ordered Hf0.5Zr0.5O2 [#7], H-Al pair (H_i–Al_Zr), spin state with total moment 1 μB for defect charge -1 and 0 μB for defect charge -2, metastable form of the defect at charge -2 by HSE06 + one-dimensional multiphonon theory (remark: one charge is never the lowest (negative U); such values missed their lab check badly, and real capture can be far faster) => direct NMP electron capture cross section, 300 K, charge state -1 6.7e-19 cm², direct NMP electron capture cross section, 150 K, charge state -1 9.7e-21 cm², direct NMP electron capture cross section, 450 K, charge state -1 4.7e-18 cm², electron trapping coefficient at 300 K via direct multiphonon emission, trap charge state -1 prior to capture 5.9e-12 cm³/s, E_a of the electron capture cross section around 300 K, defect initially in charge state -1 0.14 eV
pristine (111) facet of Ag, ordered monolayer of the carboxylic acid C12H24O3 (R-COOH → RCOO* + ½ H2, R = 11-hydroxyundecyl), packing density 5.56 molecules/nm², 2 per supercell by r²SCAN+rVV10 on rev-vdW-DF2 geometries (remark: this kind of calculation missed its lab check; such changes were mostly too negative) => overlayer-induced change in work function ΔW 0.49 eV
monoclinic HfO2 [#14], vacancy-Si pair (v_O–Si_Hf), 3-coordinate O site, mean O–Hf bond length 2.08 Å, spin-only moments 0 μB (charge +2) and 1 μB (charge +1) by DD-r²SCAN (remark: one charge is never the lowest (negative U)) => configuration-coordinate difference ΔQ between the q = +2 and q = +1 equilibrium geometries 4.93 amu^½ Å, maximum ionic displacement between the +2 and +1 charge states 0.42 Å
m-phase HfO2(010) film between TiN(001) contacts, O atom (bonded to 3 Hf at 2.10 to 2.45 Å and 1 La at 2.29 Å; bonded to the added La; 3.2 Å into the monoclinic HfO2(010) from the electrode's outer plane) at La on Ti's site (1.0 Å outside the electrode's outer plane) in a stack by LAK ΔSCF on r²SCAN geometries (remark: atoms' shifts narrowly missed their lab check; one small model of the interface; the stack has a lower, rebuilt form; includes a wider rearrangement of the stack; the shift's zero is unsure by a few tenths of an eV) => ΔE_B(O 1s) with respect to the mean E_B 3 to 5.5 Å from the metal in monoclinic HfO2(010) without the defect -0.60 eV
outward migration of atomic nitrogen at the silicon-terminated (011) surface of PtSi, b < a < c, 1.3 × 10¹⁴ cm⁻² N, initial state the most stable site at 2.37–4.73 Å, final state the most stable site up to 2.37 Å deep by r²SCAN+rVV10 + harmonic transition-state theory on rescaled rev-vdW-DF2 geometries and vibrations (remark: not checked against measurements) => log₁₀(k/s⁻¹) at 200 °C 2.5, log₁₀(k/s⁻¹) at 300 °C 4.4, log₁₀(k/s⁻¹) at 400 °C 5.7
α-Al2O3, Mg-Hf pair (Mg_Al–Hf_Al), charge -1, spin 1/2, about C3 symmetry, nucleus: O with 4 Al at 1.86 to 1.98 Å, 3.37 Å from the atom with the most spin, mean of 3 alike by DFT-HSE06 => p-projected spin magnetization within the atom's PAW sphere 0.005 electrons
wurtzite GaN [P63mc], As on N's site next to Mn on Ga's site, charge -1, spin 5/2, about C3v symmetry, nucleus: Ga with 4 N at 1.90 to 1.96 Å, 3.23 Å from the atom with the most spin, mean of 6 alike by PBEsol on HSE06 geometries (remark: the isotropic part lacks core polarization) => gallium-69 contact hyperfine constant 17.8 MHz, b(⁶⁹Ga) (axial hf term, A∥ = a + 2b) 0.69 MHz
gaseous YEt2(NH2), name: amidodiethylyttrium by binary-encounter-Bethe (BEB) theory on Hartree-Fock orbitals with an ωB97M-V threshold (remark: not checked against measurements) => maximum total EI cross section 18.9 Å², electron ionization (EI) cross-section peak energy 72 eV
one Sc atom on a free-standing trigonal-prismatic (1H) WSe2 monolayer missing two adjacent Se atoms from its upper face, TS for passing through the sheet by r²SCAN+rVV10 => E_def of the sheet 4.92 eV
reaction CH3C(CH3)NCCH2* → CH3CCH3* + CH2CN* on Al/Cu-terminated η2-CuAl(001) (axes b < c < a) by RPBE//rev-vdW-DF2 => forward barrier E_a,fwd, referenced to the adsorbed reactant 1.21 eV
a-Si3N4 surface at coverages of 4.3 nm⁻² for NH2 and 4.3 nm⁻² for NH, etch step (*N)2(*NH)SiF + HF(g) → (*N)2SiF2 + *NH2 (HF breaking the Si-N back bond (to *NH)), site: Si, initial bonds: F 1.61 Å, N 1.70 Å, N 1.78 Å, N 1.82 Å, bond broken: 1.70 Å, cell area: 1.16 nm² by RPBE//r²SCAN+rVV10 (remark: not checked against measurements; a proton is already shared or passed in the adsorbed state; one patch of a glass that a learned potential made; one site of one small amorphous model; the surface is metastable, as it has a lower form) => adsorption energy E_ads before reaction (negative = exothermic) -0.40 eV
unmodified TiN (100) surface, ordered monolayer of the sulfonic acid C6H6O3S (R-SO3H → RSO3* + ½ H2, R = phenyl), packing density 4.48 molecules/nm², 2 per supercell by rev-vdW-DF2 (remark: this kind of calculation missed its lab check; such changes were mostly too negative) => overlayer-induced change in work function ΔW 0.34 eV
Fe-substituted wurtzite GaN (4.17% cation-site substitution), no applied stress, one SQS realization with cell contents Ga46Fe2N48, uniformly poled (one domain) by r²SCAN+rVV10 (remark: this method missed its lab check) => piezoelectric strain coefficient d33 2.7 pm/V, piezoelectric strain coefficient d31 -1.4 pm/V, piezoelectric strain coefficient d15 -3.1 pm/V, effective d33,f of a film clamped by its substrate, along c 1.97 pm/V
α-quartz SiO2, K-C pair (K_i–C_O), charge 0, spin 1/2, about C1 symmetry, nucleus: O with 2 Si at 1.61 Å, 2.74 Å from the atom with the most spin by DD-PBE0 on HSE06 geometries => isotropic hyperfine parameter a for ¹⁷O -5.54 MHz, uniaxial hyperfine constant b of the oxygen-17 nucleus (A∥ = a + 2b) -1.40 MHz, nuclear quadrupole coupling constant of ¹⁷O -5.33 MHz, net unpaired spin inside the atomic Voronoi polyhedron 0.008 electrons
the reaction SiH4* → SiH3* + H* on Ni-terminated δ-Ni2Si(100) (axes b < a < c) precovered with 2.9 CH2CHCH2 per nm², 1.05 nm² cell by harmonic transition-state theory on r²SCAN+rVV10//rev-vdW-DF2 (remark: the same calculation in rev-vdW-DF2 missed its lab check on clean surfaces' barriers; the layer rearranges into a higher form than its reference, and a lower one may exist; no saddle was found on the path) => log10 of the reverse reaction rate per site in s⁻¹ at unit coverages and 300 °C 11.4, log10 of the reactive sticking coefficient at 300 °C, neglecting site blocking by the layer 0.0
interstitial hydrogen near the interfaces of Si3N4 with the two polar faces of Al0.25Ga0.75N, z = 2.0 Å into the Al0.25Ga0.75N from interface 2, Al0.25Ga0.75N N face (000-1) against Si3N4, coordination 1 N (q = +1) and 3 Al (q = -1) by TASK (remark: one site in one model; the same calculation in HSE06 missed its lab check) => thermodynamic charge transition level ε(+1/-1) referenced to the Al0.25Ga0.75N valence band maximum 2.72 eV
gaseous pyridine, C atom (bonded to H and 2 C; the higher in binding energy of 2 such), isolated molecule by all-electron r²SCAN ΔSCF on r²SCAN+rVV10 geometries => C 1s CLS relative to C coordinated to 4 H in an isolated CH4 molecule 0.16 eV
bare Ta(110), N atom (bonded to 2 C, and to 2 Ta of the surface) of intact adsorbed pyridine, coverage 0.81 per nm² by PBEsol ΔSCF on r²SCAN+rVV10 geometries (remark: its lab check passed, but had no case like this) => N 1s binding energy (referenced to the Fermi level, calibrated to one measured line) 398.82 eV
Pt_6 on bare wz-ZnO(10-10), minimum-energy configuration found, non-reacted with the surface by DFT-PBEsol (remark: the same calculation in r2SCAN+rVV10 missed its lab check; the intact adatom is only metastable; rests on an intact structure that is metastable against reacting with the surface) => −E_form per atom of the adsorbed cluster, relative to isolated adatoms (positive = stable) 1.65 eV, E_(N−1) + E_1 − E_N (adsorbed clusters and isolated adatom) 2.21 eV
C [Fd-3m], Sn on C's site next to interstitial C, in its lowest form at each charge by DD-r²SCAN (remark: depends on the cell's size; the spin is unsure) => transition level ε(+/0) measured from the VBM 1.15 eV, pressure coefficient of the (+1/0) charge transition level with respect to the valence band edge 4 meV/GPa, rate of change with pressure of E_C − E_T for the (+1/0) level 2 meV/GPa
Re [#194], vacancy-assisted In migration, replacing rhenium, with a rhenium-site vacancy as its partner by PBEsol on r²SCAN geometries (remark: not checked against measurements) => migration energy in the (001) plane 1.95 eV, upper-bound activation energy for migration in three dimensions 2.05 eV, highest saddle-point energy for solute jumps, relative to the most stable solute–vacancy pair 1.10 eV, solute–vacancy binding enthalpy at 0 K (positive when the pair is bound) 0.49 eV
amorphous In-Ga-Zn oxide (In:Ga:Zn = 1:4:1), O atom (bonded to 2 In and 2 Ga; to 1 In and 2 Ga without the defect; 2.62 Å from the defect) at an O vacancy with one H 2.6 Å away (charge -1; as H on metal; the missing O was bonded to 1 In and 2 Ga; the metals nearest to the vacant site are Ga at 1.4 Å, In at 1.9 Å, Ga at 2.1 Å, Zn at 3.1 Å and Ga at 3.4 Å) by HSE06 on r²SCAN geometries (remark: such values missed their lab check; a learned potential made the glass; metals trap two of the electrons, and in HSE06 such forms are almost never as stable as charge +1) => NQCC C_Q for ¹⁷O 4.05 MHz
amorphous 4:1:1 indium-gallium-zinc oxide, In atom (with a share of the trapped electrons; neighbours O at 2.10, 2.12, 2.21 and 2.25 Å; H at 2.35 Å; nearest metal In at 2.99 Å; 1.93 Å from the defect) at an O vacancy with one H 2.5 Å away (charge -1; as H on metal; the missing O was bonded to 4 In; the metals nearest to the vacant site are In at 1.9 Å, In at 2.0 Å, In at 2.0 Å, In at 2.4 Å and In at 3.7 Å) by r²SCAN ΔSCF (remark: not checked against measurements; a learned potential made the glass; the structure isn't a minimum in HSE06; it may ionize in a larger cell; metals trap two of the electrons, and in HSE06 such forms are almost never as stable as charge +1; includes a lasting rearrangement of the glass; without the cell's charged background, about 0.2 eV higher per unit of positive charge) => In 3d BE shift vs. mean In BE of the defect-free film -0.07 eV
GaSb [F-43m], Si on Ga's site at the Sb core of the 30° Shockley partial, Burgers vector 1/6⟨112⟩, line along ⟨110⟩, glide plane (111), core structure: glide set, with its core atoms paired along the line, one defect per 17.3 Å of line by HSE06 on r²SCAN geometries (remark: not checked against measurements; includes the potential of a charged line, which depends on the cell; an electronic state is unsure) => (+1/-1) transition level above the bulk valence band maximum for the defect at the dislocation core 0.48 eV
bixbyite In2O3 [#206], O-Ga pair (O_i–Ga_In), charge +1, spin 1/2, on the In site with 6 O at a mean 2.19 Å, about C1 symmetry, nucleus: In with 6 O at 2.13 to 2.24 Å, 4.7 Å from the atom with the most spin by PBEsol on HSE06 geometries (remark: the isotropic part lacks core polarization) => A_iso(¹¹⁵In) -12.5 MHz, axial hyperfine parameter b for indium-115 (with A∥ = a + 2b) 1.88 MHz
Ru(0001), with a full layer of H in fcc hollows, O atom (in a molecule with no bond to the surface; bonded to C) of intact adsorbed benzaldehyde, coverage 0.99 per nm² by r²SCAN ΔSCF on r²SCAN+rVV10 geometries (remark: its lab check passed, but had no case like this; a charge-transfer final state, so the main line may lie higher) => O 1s binding energy (referenced to the Fermi level, calibrated to one measured line) 530.59 eV
ZrSiO4 [I41/amd], In on Si's site by DFT-r2SCAN => number of unpaired electrons (q = +3) 0.0, number of unpaired electrons (q = +2) 1, number of unpaired electrons (q = +1) 0.0, number of unpaired electrons (q = -1) 0.0, number of unpaired electrons (q = -3) 0.0
amorphous indium gallium oxide with an atomic In:Ga ratio of 1:5, H atom (neighbours Ga at 1.71 Å (which has 4 O), In at 1.80 Å (4 O); nearest O at 2.25 and 2.37 Å) at interstitial H (charge -1; as H on metal; nearest metals Ga at 1.7 Å, In at 1.8 Å, Ga at 2.3 Å, In at 2.8 Å and Ga at 3.6 Å) by HSE06 on r²SCAN geometries (remark: such values missed their lab check, which had only other elements; a learned potential made the glass; usually not the lowest form at this charge) => ²H C_Q 0.076 MHz, asymmetry parameter of the nuclear quadrupole interaction 0.28
amorphous Ga2O3, O atom (bonded to 3 Ga; 2.75 Å from the defect) at an O vacancy holding two H (charge +2; as one H on metal and a hydroxyl; the missing O was bonded to 3 Ga; nearest metals Ga at 1.8 Å, Ga at 1.9 Å, Ga at 2.3 Å, Ga at 3.0 Å and Ga at 3.7 Å) by DFT-r2SCAN (remark: not checked against measurements; a learned potential made the glass; without the cell's charged background, about 0.2 eV higher per unit of positive charge; with the core hole its sign may differ) => initial-state contribution to the O 1s binding energy shift from the average over O atoms in the defect-free film 0.28 eV, initial-state ΔBE(O 1s) vs. the same atom without the defect 0.21 eV
amorphous InGaZnO4, O atom (bonded to 3 Ga; 2.55 Å from the defect) at an O vacancy with one H 2.2 Å away (charge -1; as H on metal; the missing O was bonded to 1 In, 1 Ga and 1 Zn; the metals nearest to the vacant site are In at 1.6 Å, Ga at 1.7 Å, Zn at 2.5 Å, Zn at 2.7 Å and Ga at 3.7 Å) by LAK on r²SCAN geometries (remark: such values missed their lab check; a learned potential made the glass; metals trap two of the electrons, and in HSE06 such forms are almost never as stable as charge +1) => NQCC C_Q for ¹⁷O 5.33 MHz
the reaction IrO(chd)* → IrO* + chd* on Ir(100), chd: 1,3-cyclohexadiene by rev-vdW-DF2 (remark: this method missed its lab check; the barrier may be far too high, as the path may not begin at the reactant's lowest pose; DFT didn't follow the whole path; the saddle is mainly another motion than the bond's breaking) => forward barrier E_a,fwd, referenced to the adsorbed reactant 1.39 eV
amorphous 1:1:4 indium-gallium-zinc oxide, Zn atom (bonded to 4 O at 1.95 to 2.03 Å), non-defective cell, melt-quench realization 6 by r²SCAN with semicore states (remark: such values missed their lab check; a learned potential made the glass) => ⁶⁷Zn quadrupole coupling constant (C_Q) -6.3 MHz